Simulation summary

| compound | case | method | remark | C-C distance in the transition state (breaking bond) [Å] | magnitude of the transition state's imaginary frequency (rigid slab) [cm-1] | net Bader charge on the adsorbate in the transition state [e] | zero-point correction to the forward barrier [eV] |
|---|---|---|---|---|---|---|---|
| reaction star-C4* → CCC* + C* on Si-terminated tetragonal MoSi2(112) | star-C4: three bare carbon atoms around a fourth | rev-vdW-DF2 | the surface itself rearranges | 2.14 | 370 | -4.38 | -0.06 |